Computed values

Within r2SCAN+rVV10, t-phase Hf0.5Zr0.5O2 (P42/nmc) with 3.12% Ba (cation-site basis) and 1.56% compensating O vacancies (O-site basis) (epitaxially strained to the (001) plane of the polar phase at 0% biaxial strain, in its own lowest-energy orientation, single Zr16Hf15BaO63 SQS) (remark: the tetragonal cell is distorted, and is tetragonal only on average) is found to have an average Bader charge of Hf of 2.73 e.